We ran DFT-r2SCAN on an In atom (neighbours O at 2.04, 2.08, 2.15, 2.19 and 2.28 Å; nearest metal Ga at 2.93 Å; 3.85 Å from the defect) at interstitial H (charge 0; as H on metal; nearest metals Zn at 1.8 Å, Ga at 2.3 Å, Zn at 2.4 Å, Ga at 2.5 Å and Ga at 3.3 Å) in InGaZnO4 (amorphous, quench rate = 270 K/ps) (remark: a learned potential made the glass; the structure isn't a minimum in HSE06; this method's Ga and In couplings were 30 to 70% too small in two measured radicals; the isotropic part lacks core polarization; this form is never the stable one in HSE06) and found that its isotropic ¹¹⁵In hyperfine coupling is 29.3 MHz, its principal ¹¹⁵In hyperfine value (smallest in size) is 28.2 MHz, its principal ¹¹⁵In hyperfine value (middle in size) is 28.7 MHz and its principal ¹¹⁵In hyperfine value (largest in size) is 31.2 MHz. When an In atom (neighbours O at 2.07, 2.14, 2.14, 2.21 and 2.31 Å; nearest metal Ga at 2.96 Å; 5.26 Å from the defect) at an O vacancy (charge +1; the missing O was bonded to 1 In, 2 Ga and 1 Zn; nearest metals Ga at 1.8 Å, In at 1.9 Å, Ga at 2.1 Å, Zn at 2.5 Å and Zn at 3.5 Å) in amorphous 1:2:1 indium-gallium-zinc oxide is calculated with LAK on r2SCAN geometries (remark: not checked against measurements; a learned potential made the glass; the isotropic part lacks core polarization; this form is never the stable one in HSE06), the isotropic ¹¹⁵In hyperfine coupling is 103 MHz, the principal ¹¹⁵In hyperfine value (smallest in size) is 100 MHz, the principal ¹¹⁵In hyperfine value (middle in size) is 100 MHz and the principal ¹¹⁵In hyperfine value (largest in size) is 108 MHz.